{"formula": "Ag2AuSb4 (silver gold antimonide)", "sg": "C2/m, no. 12", "case": "using the Ag2AuIn4 cell parameters", "xc": "HSE06", "computed band gap [eV]": 0.00}